## Ru(0001) with a quarter monolayer of atomic oxygen adsorbed at hcp hollows in a (2×2) arrangement, surface Ru atom (bonded to 9 Ru, and to Si of the adsorbate; 1.2 Å below the adsorbate-free surface's top heavy atom) beside intact adsorbed SiH2, θ = 0.99 nm⁻²
RPBE ΔSCF on r2SCAN+rVV10 geometries results
remark: its lab check passed, but had no case like this; a bond of the surface opens
core-level Ru 3d5/2 binding energy (from the Fermi level, calibrated to one measured line): 279.67 eV
core-level Ru 3d5/2 binding-energy shift (relative to the substrate's own line): -0.32 eV